Simulation summary

compound	system	method	remark	O-H bond length (charge state +3) [Å]	harmonic O-H stretch wavenumber (charge state +3) [cm-1]	anharmonic O-H stretch wavenumber (charge state +3) [cm-1]	harmonic O-D stretch wavenumber (charge state +3) [cm-1]	anharmonic O-D stretch wavenumber (charge state +3) [cm-1]
V_O–H complex near the a-HfO2/a-InGaZn4O7 interface	in the amorphous InGaZn4O7, 0.6 Å away from interface 1	r²SCAN	one site in one model; the passivant doesn't stay bonded at the defect; its depth differs with its charge; this method missed its lab check	0.977	3539	3313	2577	2457